{"formula": "Zn4Eu2Si3Ge", "sg": "Amm2, orthorhombic", "xc": "GGA-PBEsol", "mixing energy relative to EuZn2Si2 and EuZn2Ge2 in the I4/mmm structure [meV per atom]": 2.357, "isotropic Poisson ratio (VRH)": 0.299, "speed of sound (longitudinal, polycrystalline) [km s⁻¹]": 4.338, "transverse sound velocity v_t of the polycrystalline aggregate [km s⁻¹]": 2.324, "Debye temperature derived from elastic moduli [K]": 295.9}